{"formula": "intermetallic W2Ir3Ru3", "sg": "P-3m1", "case": "at the lattice parameters of Nb2Ir3Ru3", "xc": "DFT-r2SCAN", "C33 [GPa]": 628.1, "C44 [GPa]": 169.7, "Hill-averaged Poisson ratio": 0.241, "polycrystalline P-wave velocity [km s⁻¹]": 5.681, "transverse wave speed cT in a polycrystalline solid [km s⁻¹]": 3.320, "θD^el [K]": 447.8}